| Crystal | Space group | System | Theory | Remark | ΔE$_{sub}$ [eV] |
|---|---|---|---|---|---|
| Nb$_3$NiSe$_6$ | #182 | substitutional Ga on the Ni site, sublattice concentration 1/4 | PBEsol | not the ground state | -0.15 |
| HfTaC$_2$ | #156 | substitutional Nb on the Hf site (site 1 of 3), sublattice concentration 1/9 | PET-OMat-S (machine-learned potential) | - | 1.03 |
| ordered In$_{0.4}$Ga$_{0.6}$P$_{0.6}$As$_{0.4}$ | #8 | substitutional Mg on the Ga site (site 2 of 3), sublattice concentration 1/9 | PBEsol | doubtful | 0.13 |
| breathing pyrochlore CuInCr$_4$S$_8$ | - | substitutional P on the S site (next to 3 Cr and 1 In), sublattice concentration 1/16 | PBEsol | - | 1.36 |
| AuPSe$_4$ | #2 | substitutional Bi on the Se site (site 3 of 4), sublattice concentration 1/24 | SG4 | doubtful: it includes the strain energy of another functional's geometry | 0.75 |
| CoNi$_3$Si$_8$ | #69 | substitutional As on the Si site, sublattice concentration 1/16 | r2SCAN | - | 1.21 |
| NiSi | Pmmn | Ga substituting for Ni, 1 in 16 | rev-vdW-DF2 | doubtful: it includes the strain energy of another functional's geometry | 2.94 |
| ScTlTe$_2$ | #166 | substitutional Br on the Te site, sublattice concentration 1/14 | BEEF-vdW | doubtful: it includes the strain energy of another functional's geometry | -0.28 |
| MnFeGa$_{12}$ | #38 | substitutional Al on the Ga site (next to 1 Fe and 10 Ga), sublattice concentration 1/24 | r2SCAN | doubtful: the cells may differ in a second way, such as a distortion that only some of them made, so their differences needn't come from the stated change | -0.34 |
| scheelite-type lanthanum orthoarsenate | - | substitutional P on the As site, sublattice concentration 1/10 | PBEsol | - | -3.59 |
| TiPd$_2$ | #139 | substitutional Li on the Pd site, sublattice concentration 1/18 | PBEsol | - | 0.42 |
| ZrPdSi | Pnma | Li substituting for Pd, 1 in 8 | HSE06 | - | 1.75 |
| Fe3Ir | Fm-3m | Mn substituting for Fe (next to 8 Fe), 1 in 24 | r2SCAN+rVV10 | - | 0.26 |
| Y$_2$Al$_3$Si$_2$ | #12 | substitutional Hf on the Y site, sublattice concentration 1/8 | PBEsol | - | 0.63 |
| Mg$_3$Cd$_3$S$_4$Te$_2$ | #8 | substitutional In on the Mg site (site 1 of 3), sublattice concentration 1/9 | MS-B86bl | doubtful: it includes the strain energy of another functional's geometry | 2.53 |
| K3H2F | Immm | O substituting for F, 1 in 5 | HSE06 | - | 4.15 |
| CoAl$_5$ | #164 | substitutional Ge on the Al site (site 2 of 3), sublattice concentration 1/20 | SevenNet-0 (machine-learned potential) | - | 0.10 |
| CuIn | #194 | substitutional Ge on the In site, sublattice concentration 1/12 | r2SCAN+D3(BJ)+SOC | doubtful: it includes the strain energy of another functional's geometry | 0.26 |
| IrO2 | P42/mnm | P substituting for Ir, 1 in 8 | PET-OMat-S (machine-learned potential) | - | -1.43 |
| hcp cobalt metal | - | substitutional Ge dopant, sublattice concentration 1/36 | LDA | doubtful: it includes the strain energy of another functional's geometry | -0.56 |
| MgPt2In | P4/mmm | Zn substituting for In, 1 in 8 | AM05 | doubtful: it includes the strain energy of another functional's geometry | -0.28 |
| copper monoxide | #131 | substitutional Au on the Cu site, sublattice concentration 1/16 | r2SCAN+rVV10 | doubtful: it includes the strain energy of another functional's geometry | 1.60 |
| breyite (CaSiO3) | P-1 | Cu substituting for Ca (site 3 of 3), 1 in 6 | MACE-MPA-0 (machine-learned potential) | - | 6.52 |
| YRe$_4$Si$_2$ | #136 | substitutional Pb on the Si site, sublattice concentration 1/8 | rev-vdW-DF2 | doubtful: it includes the strain energy of another functional's geometry | 4.33 |
| TeSe$_3$O | #1 | substitutional I on the Se site (site 4 of 6), sublattice concentration 1/18 | AM05 | doubtful: it includes the strain energy of another functional's geometry | 0.28 |
| hexagonal gallium monosulfide | - | substitutional I on the S site, sublattice concentration 1/16 | PET-OMat-S+D3(BJ) (machine-learned potential) | - | 1.13 |
| In$_2$GaSb$_3$ | #156 | substitutional B on the Ga site (site 1 of 2), sublattice concentration 1/8 | r2SCAN+SOC | - | 2.52 |
| HfTaNi$_6$ | #187 | substitutional Pd on the Ni site (site 1 of 2), sublattice concentration 1/18 | PBEsol | - | -0.05 |
| B8 aluminium arsenide | - | substitutional B on the Al site, sublattice concentration 1/18 | r2SCAN | - | 2.54 |
| B2 RuAl | Pm-3m | Pb substituting for Ru, 1 in 16 | MS1 | doubtful: it includes the strain energy of another functional's geometry | 2.03 |
| Cd2P3I | C2/c | Br substituting for I, 1 in 6 | r2SCAN+D4 | - | -0.44 |
| Bi$_5$SbTe$_9$ | #156 | substitutional Zr on the Bi site (site 4 of 5), sublattice concentration 1/15 | r2SCAN+D3(BJ) | - | -1.33 |